transition-state theory on RPBE//r²SCAN+rVV10 predicts that the reaction O-AlEt2* + H2O2 → O-AlEt(OEt)* + H2O (oxidant's insertion; following O-H* + AlEt3 → O-AlEt2* + C2H6; the grafted Al is bonded to one O and one OH of the surface) on hydroxylated α-Al2O3(0001), with 15.3 bridging OH per nm² (1.37 nm² cell) (remark: not checked against measurements) has a log10 of the rate constant of crossing the barrier in s⁻¹ (from the adsorbed state, 300 °C) of 6.9 and a log10 of the rate constant of crossing the barrier in s⁻¹ (from the adsorbed state, 400 °C) of 7.7. transition-state theory on RPBE//r²SCAN+rVV10 gives the reaction O-VO(OiPr)2* → O-VO(OH)(OiPr)* + MeCH=CH2 (alkene elimination; following O-H* + VO(OiPr)3 → O-VO(OiPr)2* + iPrOH; the grafted V is bonded to one O of the surface) on α-cristobalite SiO2(101) with single silanols (one OH per surface Si) at 4.9 per nm² (surface cell area 1.63 nm²) (remark: not checked against measurements) a log10 of the rate constant of crossing the barrier in s⁻¹ (100 °C) of -11.2, a log10 of the rate constant of crossing the barrier in s⁻¹ (200 °C) of -5.9, a log10 of the rate constant of crossing the barrier in s⁻¹ (300 °C) of -2.5 and a log10 of the rate constant of crossing the barrier in s⁻¹ (400 °C) of -0.1. transition-state theory on HSE06-D3(BJ)//r²SCAN+rVV10 with a ωB97M-V cluster correction predicts that the reaction N-H* + SnMe4 → N-SnMe3* + CH4 (first ligand exchange) on β-Si3N4(0001) (NH2: 6.0/nm², NH: 6.0/nm²) (1.50 nm² surface cell) (remark: r2SCAN+rVV10 missed its lab check on barriers) has a log10 of the rate constant of crossing the barrier in s⁻¹ (from the adsorbed state, 100 °C) of -14.3, a log10 of the rate constant of crossing the barrier in s⁻¹ (from the adsorbed state, 200 °C) of -8.9, a log10 of the rate constant of crossing the barrier in s⁻¹ (from the adsorbed state, 300 °C) of -5.4 and a log10 of the rate constant of crossing the barrier in s⁻¹ (from the adsorbed state, 400 °C) of -2.9. transition-state theory on ωB97M-V//r²SCAN+rVV10 predicts that the reaction O-Hf(C5H5)(NMe2)2* + H2O → O-Hf(C5H5)(NMe2)(OH)* + HNMe2 (co-reactant's ligand exchange; following O-H* + HfCp(NMe2)3 → O-Hf(C5H5)(NMe2)2* + HNMe2; the grafted Hf is bonded to one O and one OH of the surface) on amorphous HfO2 surface with an OH density of 6.7 nm⁻² (surface cell area 1.19 nm²) (remark: r2SCAN+rVV10 missed its lab check on barriers; a higher saddle may lie on the way; one patch of a glass that a learned potential made; the barrier may be largely the molecule's release from another site) has a log10 of the rate constant of crossing the barrier in s⁻¹ (from the adsorbed state, 400 °C) of 6.6. transition-state theory on r²SCAN+rVV10 predicts that the etch step *TaOCl + *Cl → TaOCl2(g) (the Ta is an adatom, and takes Cl from the terrace) on Ta(110) with 4.9 Cl per nm² on its terrace (1.23 nm² cell) (remark: not checked against measurements; the products lie above the transition state) has a log10 of the rate constant of crossing the barrier in s⁻¹ (25 °C) of 4.2, a log10 of the rate constant of crossing the barrier in s⁻¹ (250 °C) of 7.7 and a log10 of the rate constant of crossing the barrier in s⁻¹ (600 °C) of 9.6. transition-state theory on rev-vdW-DF2//r²SCAN+rVV10 predicts that the etch step (*Ge)SiH(OH)2 → *GeH + Si(OH)2(g) (Si(OH)2 leaving) on Ge(111) with a single hydrogen atom chemisorbed on each first-layer germanium atom (1.25 nm² supercell) (remark: r2SCAN+rVV10 missed its lab check on barriers; the group first parts from its back bond) has a log10 of the rate constant of crossing the barrier in s⁻¹ (25 °C) of -18.0, a log10 of the rate constant of crossing the barrier in s⁻¹ (250 °C) of -4.7 and a log10 of the rate constant of crossing the barrier in s⁻¹ (600 °C) of 2.5. transition-state theory on RPBE//r²SCAN+rVV10 gives the reaction Ga(C2H5)3(g) → Ga(C2H5)2* + C2H5* (dissociative adsorption; Ga(C2H5)2 goes to the N atom and C2H5 to the In atom) at two bonded surface atoms (bare In and bare N) on bare InN(11-20) surface (surface cell area 1.40 nm²) (remark: r2SCAN+rVV10 missed its lab check on barriers) a log10 of the rate constant of crossing the barrier in s⁻¹ (from the adsorbed state, 400 °C) of 11.8, a log10 of the rate constant of crossing the barrier in s⁻¹ (from the adsorbed state, 550 °C) of 12.0 and a log10 of the rate constant of crossing the barrier in s⁻¹ (from the adsorbed state, 700 °C) of 12.1. transition-state theory on RPBE//r²SCAN+rVV10 gives the reaction Ga(CH3)2* → GaCH3* + CH3* (decomposition of an adsorbed fragment; the group's CH3 moves to a surface Ga atom that is three or more bonds from its site, and its Ga atom bonds to a surface Sb atom that is two bonds from its site) at two bonded surface atoms (Ga-CH3 and Sb-Ga(CH3)2) on otherwise adsorbate-free GaSb(110) surface (surface cell area 1.58 nm²) (remark: r2SCAN+rVV10 missed its lab check on barriers; a lower path may exist) a log10 of the rate constant of crossing the barrier in s⁻¹ (from the start of the path, 400 °C) of 5.4, a log10 of the rate constant of crossing the barrier in s⁻¹ (from the start of the path, 550 °C) of 6.7 and a log10 of the rate constant of crossing the barrier in s⁻¹ (from the start of the path, 700 °C) of 7.6. transition-state theory on r²SCAN+rVV10 gives the etch step *NH2 + *NH → *N + NH3(g) (NH3 forming from NH2 and a neighbouring NH; once the site has reacted with 3 HCl) on bare beta-Mo2N(001) (surface unit cell of 1.44 nm²) (remark: not checked against measurements; r2SCAN+rVV10's magnetism here may be an artefact; the initial surface may have a lower form; the surface is metastable, as it has a lower form) a log10 of the rate constant of crossing the barrier in s⁻¹ (25 °C) of -15.5, a log10 of the rate constant of crossing the barrier in s⁻¹ (250 °C) of -3.0 and a log10 of the rate constant of crossing the barrier in s⁻¹ (600 °C) of 3.6. transition-state theory on rev-vdW-DF2//r²SCAN+rVV10 gives the reaction AlCl3 → AlCl2* + Cl* (dissociative adsorption) on bare wurtzite ZnO(10-10) (1.34 nm² surface cell) (remark: r2SCAN+rVV10 missed its lab check on barriers) a log10 of the rate constant of crossing the barrier in s⁻¹ (from the adsorbed state, 100 °C) of 9.3, a log10 of the rate constant of crossing the barrier in s⁻¹ (from the adsorbed state, 200 °C) of 10.1, a log10 of the rate constant of crossing the barrier in s⁻¹ (from the adsorbed state, 300 °C) of 10.6 and a log10 of the rate constant of crossing the barrier in s⁻¹ (from the adsorbed state, 400 °C) of 10.9. transition-state theory on r²SCAN+rVV10 predicts that the reaction SiH2Cl* → SiH2* + Cl* (decomposition of an adsorbed fragment; the group's Cl moves to a surface Si atom that is three or more bonds from its site, and its Si atom bonds to a surface Si atom that is two bonds from its site) at the two atoms of one dimer (Si-SiH2Cl and Si-Cl) on otherwise clean Si(001)-2×1, strained by −3.0% in its plane (2.22 nm² cell) (remark: this method missed its lab check on barriers; a state with two lone dangling bonds may have a lower, spin-polarized form; the reference surface relaxed to a lower form) has a log10 of the rate constant of crossing the barrier in s⁻¹ (400 °C) of 8.6 and a log10 of the rate constant of crossing the barrier in s⁻¹ (600 °C) of 9.3. transition-state theory on rev-vdW-DF2//r²SCAN+rVV10 predicts that the reaction C2H5* + H* → C2H6(g) (recombinative desorption) at the two atoms of one dimer (Ga-C2H5 and As-H) on otherwise clean GaAs(001) with the c(4×4)α reconstruction (dimer at the centre of its block, simulation cell of 1.28 nm²) (remark: r2SCAN+rVV10 missed its lab check on barriers; the surface rearranged as it relaxed) has a log10 of the rate constant of crossing the barrier in s⁻¹ (400 °C) of 3.3, a log10 of the rate constant of crossing the barrier in s⁻¹ (550 °C) of 5.0 and a log10 of the rate constant of crossing the barrier in s⁻¹ (700 °C) of 6.3.